ωB97M-V/C-PCM//B3LYP-D4 run on W–O bond cleavage in WO2(OH)-OWO2OH (WO3 cluster model) by acetic acid in aqueous solution, 3 further explicit waters, etchant at 1 mol/L, a path on which the metal first binds the new group (remark: this method missed its lab check; the metal has fewer neighbors than in many solids, so may react far more easily than its film; the metal may hold too few waters; ωB97M-V's barriers on metals are below measured ones; forms with a further bridge, which can be much lower, were left out) finished: Δ‡G at 25 °C (greatest increase from the reactants or any preceding local minimum) = 38.2 kJ mol⁻¹, log₁₀(k_TST/s⁻¹) per bond (25 °C, [etchant] = 1 M) = 6.1
ωB97M-V/SMD//B3LYP-D4 run on aqueous reaction of the HF2⁻ ion with Sn(OH)3–OSi(OH)3 (a molecular model of tin silicate) to cleave the Sn–O linkage, 3 further explicit waters, etchant at 1 mol/L, an alternative to the lowest path found, a path on which the metal first binds the new group (remark: this method missed its lab check; the metal has fewer neighbors than in many solids, so may react far more easily than its film; the metal may hold too few waters; ωB97M-V's barriers on metals are below measured ones; forms with a further bridge, which can be much lower, were left out) finished: Δ‡G at 25 °C (greatest increase from the reactants or any preceding local minimum) = 48.4 kJ mol⁻¹
LC-ωPBE-D3(BJ)/SMD//B3LYP-D4 run on Ta-N scission by H3PO4 at an oxidized Ta nitride surface (aqueous, cluster model TaO(OH)2-NHTaO(OH)2), 3 further explicit waters, etchant at 1 mol/L, an alternative to the lowest path found, a path on which the metal first binds the new group (remark: this method missed its lab check; the metal has fewer neighbors than in many solids, so may react far more easily than its film; the metal may hold too few waters; ωB97M-V's barriers on metals are below measured ones; forms with a further bridge, which can be much lower, were left out) finished: Δ‡G at 25 °C (greatest increase from the reactants or any preceding local minimum) = 61.7 kJ mol⁻¹
ωB97M-V/C-PCM//B3LYP-D4 run on NH3-assisted oxidation by H2O2 in water of the Si-Ge bond in a SiH3-GeH3 cluster representing SiGe, 3 further explicit waters, etchant at 1 mol/L, its parts already together, multistep oxidation (remark: this method missed its lab check; ωB97M-V's barriers for Ge and SiGe are far above those from measured etch rates) finished: Δ‡G at 25 °C (greatest increase from the reactants or any preceding local minimum) = 83.7 kJ mol⁻¹, log₁₀(k_TST/s⁻¹) per bond (25 °C, [preassociated etchant] = 1 M) = -1.9
LC-ωPBE-D3(BJ)/SMD//B3LYP-D4 run on Si-Si bond oxidation by H2O2 in water (silicon cluster model SiH(SiH3)2-SiH3), 2 further explicit waters, etchant at 1 mol/L, an alternative to the lowest path found, one-step oxidation (remark: this method missed its lab check) finished: Δ‡G at 25 °C (greatest increase from the reactants or any preceding local minimum) = 154.7 kJ mol⁻¹
ωB97M-V/SMD//B3LYP-D4 run on the aqueous cleavage of the Si-Si bond of SiH(OH)2-SiH3 (a cluster model of silicon) by HF with H3O⁺, 3 further explicit waters, etchant at 1 mol/L, its parts already together, an alternative to the lowest path found, associative path (remark: this method missed its lab check) finished: Δ‡G at 25 °C (greatest increase from the reactants or any preceding local minimum) = 98.5 kJ mol⁻¹
PBE0-D3(BJ)/SMD//B3LYP-D4 run on aqueous cleavage of the Ge-Ge bond of Ge(OH)-Ge at a corner of a ten-atom cage cut from germanium and capped with H, as on a (111) face (a cluster model of germanium) by water, 3 further explicit waters, in pure water, an alternative to the lowest path found, direct path with no adduct (remark: this method missed its lab check; rough, as a constrained structure stands in for a saddle; ωB97M-V's barriers for Ge and SiGe are far above those from measured etch rates) finished: Δ‡G at 25 °C (greatest increase from the reactants or any preceding local minimum) = 142.3 kJ mol⁻¹
PBE0-D3(BJ)/SMD//B3LYP-D4 run on splitting of the Si–Si bond of the Si model cluster SiH3-SiH3 on reaction with the HF2⁻ anion under aqueous conditions, 6 further explicit waters, etchant at 1 mol/L, an alternative to the lowest path found, associative path (remark: this method missed its lab check) finished: Δ‡G at 25 °C (greatest increase from the reactants or any preceding local minimum) = 106.1 kJ mol⁻¹
LC-ωPBE-D3(BJ)/SMD//B3LYP-D4 run on cleavage of the Ti–O bond of Ti(OH)3–OSi(OH)3, a molecular model of titanium silicate, by H2O2 in aqueous solution with retention of the O–O linkage, 3 further explicit waters, etchant at 1 mol/L, a path on which the metal first binds the new group (remark: this method missed its lab check; the metal has fewer neighbors than in many solids, so may react far more easily than its film; the metal may hold too few waters; ωB97M-V's barriers on metals are below measured ones; forms with a further bridge, which can be much lower, were left out) finished: Δ‡G at 25 °C (greatest increase from the reactants or any preceding local minimum) = 38.3 kJ mol⁻¹, log₁₀(k_TST/s⁻¹) per bond (25 °C, [etchant] = 1 M) = 6.1
ωB97M-V/SMD//B3LYP-D4 run on the aqueous oxidation of the Ge-Si bond of GeH3-SiH3 (a cluster model of SiGe) by H2SO5, 3 further explicit waters, etchant at 1 mol/L, its parts already together, one-step oxidation (remark: this method missed its lab check; ωB97M-V's barriers for Ge and SiGe are far above those from measured etch rates) finished: Δ‡G at 25 °C (greatest increase from the reactants or any preceding local minimum) = 131.5 kJ mol⁻¹, log₁₀(k_TST/s⁻¹) per bond (25 °C, [preassociated etchant] = 1 M) = -10.2
PBE0-D3(BJ)/SMD//B3LYP-D4 run on the aqueous cleavage of the Sn-O bond of Sn(OH)F2-OSn(OH)3 (a cluster model of SnO2) by HF2⁻, 3 further explicit waters, etchant at 1 mol/L, a path on which the metal first binds the new group (remark: this method missed its lab check; the metal has fewer neighbors than in many solids, so may react far more easily than its film; the metal may hold too few waters; ωB97M-V's barriers on metals are below measured ones; forms with a further bridge, which can be much lower, were left out) finished: Δ‡G at 25 °C (greatest increase from the reactants or any preceding local minimum) = 85.8 kJ mol⁻¹, log₁₀(k_TST/s⁻¹) per bond (25 °C, [etchant] = 1 M) = -2.2
r2SCAN-D4/SMD//B3LYP-D4 run on aqueous-phase reaction of HF2⁻/NH4⁺ with the low-k OSG model cluster Si(OSiH3)(CH3)2–OSiH3 that breaks the Si–O bond, 3 further explicit waters, etchant at 1 mol/L, its parts already together, associative path (remark: this method missed its lab check) finished: Δ‡G at 25 °C (greatest increase from the reactants or any preceding local minimum) = 72.5 kJ mol⁻¹, log₁₀(k_TST/s⁻¹) per bond (25 °C, [preassociated etchant] = 1 M) = 0.1